Simulation summary

With DFT (PBEsol), we obtain for a substitutional Ge impurity at the Sb site (GeSb) in Al3As2Sb (Imm2, no. 44) (substituted fraction x = 1/5) a cell length a of 4.045 Å, a unit-cell edge length b of 12.38 Å, a c of 5.875 Å, a ⟨dNN⟩ (dopant site, 4-fold coordination) of 2.479 Å and a per-atom volume change ΔV/V0 of -1.426 %.
Calculations on Pb2SnSe3 (P2/m) with DFT (PBEsol) yield a cell length a of 6.037 Å, a unit-cell edge length b of 6.068 Å and a c of 9.553 Å.